DFT results

Task: estimate the optB88-vdW result for tetragonal Sn4Cu3AuSr2 in No. 115.
Answer: density of states within about 0.4 eV of the Fermi level 0.420 states/eV per atom

Task: estimate the r2SCAN result for a Cl dopant on a C site (Cl_C) in hexagonal MnYC2 in No. 194 (1 in 16).
Answer: density of states within about 0.4 eV of the Fermi level 0.322 states/eV per atom, spin polarisation near the Fermi level 19.50 %, net spin moment of the cell 21.36 μB and largest spin moment on one atom 3.005 μB